crystal  space group  functional  result
CoRhIr2  I4/mmm  r²SCAN  mean Bader charge (Co) 0.57 e; mean Bader charge (Rh) 0.00 e; mean Bader charge (Ir) -0.29 e
C2H3K2O5P  P21/c, No. 14  r²SCAN+rVV10  mean Bader charge (K) 0.88 e; mean Bader charge (H) 0.26 e; mean Bader charge (C) 0.52 e; mean Bader charge (P) 3.65 e; mean Bader charge (O) -1.45 e
Sn2Pt9Mn  P4/mmm, No. 123  r²SCAN  mean Bader charge (Mn) 1.13 e; mean Bader charge (Pt) -0.40 e; mean Bader charge (Sn) 1.24 e
CdFeSn(PO4)3  R3c  r²SCAN+U  mean Bader charge (Cd) 1.47 e; mean Bader charge (Fe) 2.09 e; mean Bader charge (Sn) 2.77 e; mean Bader charge (P) 3.91 e; mean Bader charge (O) -1.50 e
Ca2RhSn6  Amm2  r²SCAN  mean Bader charge (Ca) 1.40 e; mean Bader charge (Rh) -1.12 e; mean Bader charge (Sn) -0.28 e
Cs2PtI4  I4/mmm  r²SCAN+rVV10  mean Bader charge (Cs) 0.82 e; mean Bader charge (Pt) -0.04 e; mean Bader charge (I) -0.40 e
TlPbCrCl6  P312  r²SCAN+U+rVV10  mean Bader charge (Tl) 0.80 e; mean Bader charge (Pb) 1.34 e; mean Bader charge (Cr) 1.67 e; mean Bader charge (Cl) -0.64 e
BaHgF6  R-3m  r²SCAN  mean Bader charge (Ba) 1.78 e; mean Bader charge (Hg) 1.80 e; mean Bader charge (F) -0.60 e
Ba3Sb2  R-3c, No. 167  r²SCAN+rVV10  mean Bader charge (Ba) 1.30 e; mean Bader charge (Sb) -1.95 e
AgIr2La2  Immm, No. 71  r²SCAN  mean Bader charge (La) 1.45 e; mean Bader charge (Ir) -1.26 e; mean Bader charge (Ag) -0.37 e
NbIr2Te6  C2/m  r²SCAN+rVV10  mean Bader charge (Ir) -0.37 e; mean Bader charge (Nb) 1.18 e; mean Bader charge (Te) -0.07 e
Ag3MgCl8  C2/m  r²SCAN+rVV10  mean Bader charge (Ag) 0.83 e; mean Bader charge (Mg) 1.74 e; mean Bader charge (Cl) -0.53 e
ZnRa2P2  Ibam, No. 72  r²SCAN+rVV10  mean Bader charge (Ra) 1.34 e; mean Bader charge (Zn) 0.47 e; mean Bader charge (P) -1.58 e
D-type Er2Si2O7  -  r²SCAN  mean Bader charge (Er) 2.27 e; mean Bader charge (Si) 3.33 e; mean Bader charge (O) -1.60 e
Ca6PdIn5  Immm  r²SCAN  mean Bader charge (Ca) 1.31 e; mean Bader charge (Pd) -1.64 e; mean Bader charge (In) -1.25 e
Al4PdLa  Pmma, No. 51  r²SCAN  mean Bader charge (La) 1.16 e; mean Bader charge (Pd) -3.63 e; mean Bader charge (Al) 0.62 e
Er3Pd7P4  C2/m  r²SCAN  mean Bader charge (Er) 1.73 e; mean Bader charge (Pd) -0.35 e; mean Bader charge (P) -0.69 e
SnCa2SrTe4  P2/m, No. 10  r²SCAN+rVV10  mean Bader charge (Sr) 1.47 e; mean Bader charge (Ca) 1.47 e; mean Bader charge (Sn) 0.79 e; mean Bader charge (Te) -1.30 e
C10H6CuN4NiS4  P42/mmc, No. 131  r²SCAN+rVV10  mean Bader charge (Cu) 1.07 e; mean Bader charge (Ni) 0.54 e; mean Bader charge (N) -1.31 e; mean Bader charge (H) 0.15 e; mean Bader charge (S) -0.09 e
IrRh3La2Sb4  P-4m2, No. 115  r²SCAN  mean Bader charge (La) 1.59 e; mean Bader charge (Rh) -0.85 e; mean Bader charge (Ir) -1.04 e; mean Bader charge (Sb) 0.10 e
Rh3Mn2Si  Cmmm, No. 65  r²SCAN  mean Bader charge (Mn) 0.83 e; mean Bader charge (Rh) -0.80 e; mean Bader charge (Si) 0.73 e
InZn2  Fd-3m, No. 227  r²SCAN  mean Bader charge (Zn) -0.06 e; mean Bader charge (In) 0.13 e
RhZrHf  P4/mmm, No. 123  r²SCAN  mean Bader charge (Hf) 0.82 e; mean Bader charge (Zr) 1.01 e; mean Bader charge (Rh) -1.64 e
Ga2CoSc8  C2/m, No. 12  r²SCAN  mean Bader charge (Sc) 1.13 e; mean Bader charge (Co) -3.57 e; mean Bader charge (Ga) -2.72 e
CaMg2In5  I4/mmm  r²SCAN  mean Bader charge (Ca) 1.31 e; mean Bader charge (Mg) 1.43 e; mean Bader charge (In) -0.83 e
NiCoY2C  P4/mmm, No. 123  r²SCAN  mean Bader charge (Y) 1.66 e; mean Bader charge (Co) -0.27 e; mean Bader charge (Ni) -1.38 e; mean Bader charge (C) -1.67 e
Ce3AlCrS7  P63  r²SCAN  mean Bader charge (Ce) 1.91 e; mean Bader charge (Al) 2.35 e; mean Bader charge (Cr) 1.20 e; mean Bader charge (S) -1.33 e
Sn4ZnAu3Sr2  P-4m2, No. 115  r²SCAN  mean Bader charge (Sr) 1.44 e; mean Bader charge (Au) -1.10 e; mean Bader charge (Zn) 0.03 e; mean Bader charge (Sn) 0.10 e
Bi2MgInO6  R3  r²SCAN  mean Bader charge (Bi) 2.03 e; mean Bader charge (Mg) 1.76 e; mean Bader charge (In) 1.93 e; mean Bader charge (O) -1.29 e
Ni2LaSr  Amm2, No. 38  r²SCAN  mean Bader charge (Sr) 1.21 e; mean Bader charge (La) 1.10 e; mean Bader charge (Ni) -1.15 e
K2B4O5(OH)4·H2O  P-1, No. 2  r²SCAN  mean Bader charge (K) 0.89 e; mean Bader charge (H) 0.62 e; mean Bader charge (B) 2.42 e; mean Bader charge (O) -1.52 e
Au3NaGe  Pa-3, No. 205  r²SCAN  mean Bader charge (Na) 0.84 e; mean Bader charge (Au) -0.42 e; mean Bader charge (Ge) 0.41 e